DFT results

When the gas-phase dissociation Si(NH2)(NMe2)2 → Si(NMe2)2 + NH2 is calculated with B2GP-PLYP-D3(BJ)//ωB97X-D3(BJ) (remark: not checked against measurements), the BDE at 0 K is 2.49 eV.

When the gas-phase reaction In(allyl) → In + allyl is calculated with B2GP-PLYP-D3(BJ)//ωB97X-D3(BJ) (remark: not checked against measurements; a structure keeps a stray imaginary mode), the BDE at 0 K is 1.98 eV.

We ran r2SCAN-D4//ωB97X-D3(BJ) on the gas-phase dissociation AlCl2 → AlCl + Cl (remark: not checked against measurements) and found that its BDE at 0 K is 3.33 eV.

When the gas-phase dissociation Hf(iPr)(OMe)3 → Hf(OMe)3 + iPr is calculated with PBE0-D3(BJ)//ωB97X-D3(BJ) (remark: not checked against measurements), the BDE at 0 K is 2.82 eV.

We ran CCSD(T)//ωB97X-D3(BJ) on the gas-phase dissociation SiH2(NHtBu) → SiH2 + NHtBu (remark: not checked against measurements) and found that its BDE at 0 K is 3.21 eV.

We ran r2SCAN-D4//ωB97X-D3(BJ) on the loss of NO from Fe(CO)2(NO) to give Fe(CO)2 in the gas phase (remark: not checked against measurements; the double hybrid and the other functionals disagree) and found that its BDE at 0 K is 3.00 eV.

When the gas-phase dissociation GeMe3Et → GeMe2Et + CH3 is calculated with PBE0-D3(BJ)//ωB97X-D3(BJ) (remark: not checked against measurements), the BDE at 0 K is 3.34 eV.

When the fragmentation of BiI into bismuth and iodine atoms in the vapor phase is calculated with B2GP-PLYP-D3(BJ)//ωB97X-D3(BJ) (remark: not checked against measurements), the BDE at 0 K is 2.17 eV.

We ran B2GP-PLYP-D3(BJ)//ωB97X-D3(BJ) on the gas-phase dissociation AlMe2(SMe) → AlMe2 + SMe (remark: not checked against measurements) and found that its BDE at 0 K is 3.90 eV.

When the gas-phase dissociation Si3Cl8 → SiCl3SiCl2SiCl2 + Cl (parent molecule: octachlorotrisilane) is calculated with r2SCAN-D4//ωB97X-D3(BJ) (remark: not checked against measurements), the BDE at 0 K is 4.44 eV.

We ran PBE0-D3(BJ)//ωB97X-D3(BJ) on the gas-phase dissociation GeH2Cl → GeHCl + H (remark: not checked against measurements) and found that its BDE at 0 K is 1.91 eV.

We ran PBE0-D3(BJ)//ωB97X-D3(BJ) on the gas-phase dissociation ScH(vinyl)2 → ScH(vinyl) + C2H3 (remark: not checked against measurements) and found that its BDE at 0 K is 3.46 eV.

When the gas-phase dissociation RhCp(py) → RhCp + pyridine (py: pyridine) is calculated with B2GP-PLYP-D3(BJ)//ωB97X-D3(BJ) (remark: not checked against measurements), the BDE at 0 K is 2.57 eV.

We ran r2SCAN-D4//ωB97X-D3(BJ) on the gas-phase dissociation SiHMeCl → SiMeCl + H (remark: not checked against measurements) and found that its BDE at 0 K is 2.66 eV.

When I atom loss from gaseous SiClBrI to form SiClBr is calculated with CCSD(T)//ωB97X-D3(BJ) (remark: not checked against measurements), the BDE at 0 K is 1.33 eV.

We ran r2SCAN-D4//ωB97X-D3(BJ) on the gas-phase dissociation C4F10 → n-C3F7 + CF3 (parent molecule: decafluorobutane) (remark: not checked against measurements) and found that its BDE at 0 K is 3.52 eV.

When the Al + AsH3 dissociation channel of the isolated Al(AsH3) molecule is calculated with ωB97M-V//ωB97X-D3(BJ) (remark: not checked against measurements), the BDE at 0 K is 0.15 eV.

We ran ωB97M-V//ωB97X-D3(BJ) on the gas-phase dissociation Co(CO)(NO)(CNMe) → Co(CO)(NO) + CNMe (CNMe: methyl isocyanide) (remark: not checked against measurements; spin-contaminated) and found that its BDE at 0 K is 1.46 eV.

When O atom loss from gaseous CoOI2 to form CoI2 is calculated with CCSD(T)//ωB97X-D3(BJ) (remark: not checked against measurements; a ground state's spin is unsure), the BDE at 0 K is 1.95 eV.

When the gas-phase dissociation BH2(NMe2) → BH2 + NMe2 is calculated with ωB97M-V//ωB97X-D3(BJ) (remark: not checked against measurements), the BDE at 0 K is 5.69 eV.

When the gas-phase dissociation Ir(O)H → IrH + O is calculated with CCSD(T)//ωB97X-D3(BJ) (remark: not checked against measurements; some of this molecule's thresholds have a large triples correction), the BDE at 0 K is 4.71 eV.

We ran r2SCAN-D4//ωB97X-D3(BJ) on the gas-phase dissociation n-C3F7OCF=CF2 → CF2OCFCF2 + C2F5 (parent molecule: perfluoro(propyl vinyl ether)) (remark: not checked against measurements) and found that its BDE at 0 K is 3.54 eV.

We ran CCSD(T)//ωB97X-D3(BJ) on the gas-phase dissociation SiH(NCO) → Si(NCO) + H (remark: not checked against measurements) and found that its BDE at 0 K is 3.12 eV.

We ran PBE0-D3(BJ)//ωB97X-D3(BJ) on the gas-phase dissociation IrMe2 → IrMe + CH3 (remark: not checked against measurements) and found that its BDE at 0 K is 2.69 eV.